DFT results

r2SCAN on HSE06 geometries run on α-aluminium oxide, Ga_Al–Cuᵢ, charge 0, spin 1/2, about C3 symmetry, nucleus: Ga with 3 O at 1.91 to 1.92 Å and 1 Cu at 2.10 Å, part of the defect and with the most spin (remark: this charge is never the stable one) finished: e²qQ/h for ⁶⁹Ga = -52.6 MHz, net unpaired spin inside the atomic Voronoi polyhedron = 0.325 electrons
BEEF-vdW on rev-vdW-DF2 geometries run on hydroxylated monoclinic ZrO₂(1̄11) with 4.5 bridging OH per nm², ordered monolayer of the silanetriol C8H20O3Si (O-H* + R-Si(OH)3 → O-Si(OH)2R* + H2O, R = octyl) (remark: this kind of calculation missed its lab check; the silanes aren't cross-linked; at one density or more, includes a rearrangement of the surface; at one density or more, protons moved, so the layer isn't quite the equation's product) finished: grafting density that minimizes the energy per molecule (candidates 2.25 and 4.51) = 2.25 molecules/nm²
r2SCAN+rVV10//rev-vdW-DF2 run on the reaction RuH2(PF3)4* → RuH2(PF3)3* + PF3* on Al-terminated RuAl(100) precovered with 1.9 CH3CH(CH2)CH3 per nm², 1.61 nm² cell (remark: the same calculation in rev-vdW-DF2 missed its lab check on clean surfaces' barriers; an adsorbed state may be short-lived; further bonds break past the saddle) finished: forward barrier E_a,fwd, referenced to the adsorbed reactant = 0.84 eV
r2SCAN ΔSCF on r2SCAN+rVV10 geometries run on bare Cu(111) surface, C atom (in C10H14CuO4; bonded to H and 2 C, and to Cu of the surface) of the adsorbed product of the step Cu(acac)2 → Cu(acac)* + acac*, coverage 1.14 per nm² (remark: its lab check passed, but had no case like this; the product may have lower forms) finished: C 1s binding energy (referenced to the Fermi level, calibrated to one measured line) = 283.86 eV
rev-vdW-DF2 run on clean Si₀.₅Ge₀.₅(001)(2×1), band of the torsion of BH2 bonded to Si (one mode per cell) at the reacting site after the step BH3(g) → BH2* + H* (at the two atoms of one dimer (bare Si and bare Si)), 2.5 nm² cell (remark: the product may have lower forms) finished: harmonic vibrational wavenumber ν̃ = 479 cm⁻¹
RPBE at r2SCAN's lattice run on 4H-carborundum, S_C defect, 4H polytype, charge 0, Cs symmetry, atom: the defect's S, with 4 Si as neighbours finished: largest wavenumber from the one-atom partial Hessian (rest of the lattice frozen) = 400 cm⁻¹
r2SCAN+rVV10//rev-vdW-DF2 run on reaction Ni(CO)4* → Ni(CO)3* + CO* on Ni-terminated δ-Ni2Si(100) (axes b < a < c) precovered with 2.9 N(CH3)2 per nm², 1.05 nm² cell (remark: the same calculation in rev-vdW-DF2 missed its lab check on clean surfaces' barriers; may include the slab's own magnetism; the layer rearranges into a higher form than its reference, and a lower one may exist; an adsorbed state may be short-lived; it may split as it lands; the saddle is mainly another motion than the bond's breaking) finished: forward barrier E_a,fwd, referenced to the adsorbed reactant = 0.02 eV
r2SCAN with HSE06 band edges run on rhombohedral BaTiO3 in R3m, N on O's site (remark: a charge may not be stable; this method missed its lab check on levels) finished: zero-phonon line (ZPL) for electron capture at q = 0 = 2.29 eV, structural relaxation energy after a defect of charge 0 captures an electron = 1.11 eV, ⟨ħω⟩ (e⁻ capture, initial q = 0) = 57 meV, lower bound on the HR factor for electron capture at charge 0 = 19.4, classical barrier for nonradiative electron capture in the 0 charge state = 0.32 eV, 300 K emission peak width (FWHM) for capture of a CBM electron by the 0 charge state = 0.66 eV
PBEsol ΔSCF on r2SCAN+rVV10 geometries run on bare W(110), C atom (bonded to O and Co, and to 3 W of the surface; one of 2 alike) of intact adsorbed CoCp(CO)2, coverage 0.88 per nm² (remark: its lab check passed, but had no case like this; at best metastable, as a reacted form is lower) finished: C 1s binding energy (referenced to the Fermi level, calibrated to one measured line) = 284.87 eV
TASK on r2SCAN geometries run on F-substituted anatase TiO₂ (I41/amd) ([F] = 9.1×10²⁰ cm⁻³, 1.56% of O sites), periodic array of neutral dopants, at the undoped r2SCAN lattice, no spin-orbit coupling (remark: the same calculation in HSE06 missed its lab check) finished: Fermi level with the valence band maximum set to zero = 3.376 eV, electron optical mass = 0.933 m0, ħω_p = 1.16 eV
HISS run on anatase titanium(IV) oxide in I4₁/amd, Y_Ti defect, net spin 2 μB at charge +1 and 1 μB at charge 0 (remark: the same atoms are lower as another defect; such values missed their lab check) finished: structural relaxation energy of the q = +1 state from the atomic positions of the q = 0 state = 1.65 eV, S (q = +1, from the q = 0 geometry) = 40, effective mode energy in charge state +1, one-dimensional +1/0 configuration coordinate = 37 meV, structural relaxation energy of the q = 0 state from the atomic positions of the q = +1 state = 1.71 eV, S (q = 0, from the q = +1 geometry) = 39, effective mode energy in charge state 0, one-dimensional +1/0 configuration coordinate = 40 meV
rev-vdW-DF2 run on clean GaN(101̄0) surface, ordered monolayer of the carboxylic acid C7HF5O2 (R-COOH → RCOO* + H*, R = pentafluorophenyl, H* on a surface anion), 3.04 molecules per nm², 1 per cell (remark: this kind of calculation missed its lab check) finished: coating thickness t (highest atom of the surface before coating to highest atom of the monolayer, H ignored) = 6.6 Å
HISS run on bixbyite indium sesquioxide, Au_In defect, on the In site with 6 O neighbours at a mean 2.18 Å, net spin 0 μB at charge +2 and 1 μB at charge +1 (remark: one charge is never the lowest (negative U); such values missed their lab check) finished: E_em for electron capture at q = +2 (vertical, if radiative) = 0.27 eV, vertical defect-to-conduction-band transition energy, initial charge +1 = 3.22 eV
dielectric-dependent range-separated hybrid r2SCAN run on an adatom of Fe on free-standing monolayer 2H-MoSe2 (remark: such values missed their lab check) finished: trap level E_t − E_v (+/0) = 1.35 eV, trap depth E_c − E_t (+/0) = 1.09 eV, ε(+1/0) − E_vac = -4.64 eV
r2SCAN+rVV10 run on polar orthorhombic (Pca21) ZrO2 with V on 3.12% of the cation sites and N on 1.56% of the anion sites, stress-free, one quasi-random Zr31VO63N cell, uniform polarization reversal with oxygen crossing the cation planes, through Pbcm finished: mean anion–cation relative displacement = 0.720 Å, anion effective charge Z_eff averaged over its displacement = -2.03 e
rev-vdW-DF2//r2SCAN+rVV10 run on GaMe3 adsorbed on β-Si3N4(0001) with 6.0 Si-H and 6.0 NH per nm², coverage 0.67 per nm², intact (remark: not checked against measurements) finished: E_ads (negative for stable adsorption) = -0.63 eV